Ti₂Fe₂Ir₂SnAl [P4̄m2], [110] axis strained uniaxially by -2% by DFT (PBEsol) -> N(E) within ~0.2 eV of EF 0.339 states/eV per atom, degree of spin polarisation around EF 56.78 %, maximum spin magnetic moment on a single atom 0.575 Bohr magnetons, E(ε) − E(0) 3.509 meV per atom, uniaxial stress σ (positive in tension) -4.633 GPa
Hf3SnO2 [C2/m] by HSE06 hybrid DFT -> N(E) within ~0.4 eV of EF 0.275 states/eV per atom
AgAu₃O₄ [P1̄], P1̄ site ordering, fraction of unlike pairs = 46% by SOGGA (remark: doubtful: it includes the strain energy of another functional's geometry) -> formation energy -0.07 eV atom⁻¹
Fe₂NiSn [P4/mmm] by MACE-MPA-0 (machine-learned potential) (remark: without LO-TO splitting) -> highest phonon wavenumber at q = 0 (without LO–TO splitting) 247 cm-1